First-principles data

| Compound | System | Theory | Remark | Y 3d5/2 core ionization energy (relative to the vacuum level of the surface with no adsorbate, calibrated using one experimental peak) [eV] |
|---|---|---|---|---|
| hydroxylated (111) surface of bixbyite-type Y2O3 with a bridging OH coverage of 3.1 nm⁻² | surface Y atom (bonded to 5 O; 1.4 Å below the adsorbate-free surface's top heavy atom) beside the adsorbed product of the step O-H* + HfCl4 → O-HfCl3* + HCl, coverage = 0.52/nm2 | HSE06 ΔSCF on r2SCAN+rVV10 geometries | its lab check passed, but had no case like this; its calibration, in a metal, may not carry over; the product may have lower forms; less sure for a transition metal in a compound | 160.39 |